Computed values

WC gives HfCuGa (space group P6̄2m) a computed band gap of 0.00 eV.
DFT (r2SCAN) predicts that a neutral vacant nickel site (Va_Ni) in W₃Ni₂N (space group P4₁32) (supercell size: 24 atoms) has a density of states within about 0.4 eV of the Fermi level of 0.564 states/eV per atom.
HISS gives MnCo₄Al₃ (space group R3̄m) a density of states within about 0.4 eV of the Fermi level of 0.395 states/eV per atom, a spin polarisation near the Fermi level of -40.42 % and a largest spin moment on one atom of 3.771 μB.
PBEsol+U predicts that a neutral vacant manganese site (Va_Mn) in manganous carbonate (MnCO₃) (space group P2/c) (supercell size: 40 atoms) (remark: not the ground state) has a net spin moment of the cell of 33 μB and a largest spin moment on one atom of 4.650 μB.
DFT-LDA gives a neutral vacant carbon site (Va_C) in Ge₅Si₂C (space group Pm) (supercell size: 32 atoms) a density of states within about 0.4 eV of the Fermi level of 0.193 states/eV per atom.
WC gives ZrFeP (space group Pnma) a density of states within about 0.4 eV of the Fermi level of 0.736 states/eV per atom.
hybrid DFT (HSE06) gives a neutral oxygen interstitial (Oᵢ) in TiMo₂SiC₄ (space group P3m1) (supercell size: 32 atoms) a density of states within about 0.4 eV of the Fermi level of 0.192 states/eV per atom.
DFT (r2SCAN) predicts that the BaPt₄In₆(100) surface (space group I4̄2m) (film 10.6 angstroms in thickness) has a work function of 4.21 eV.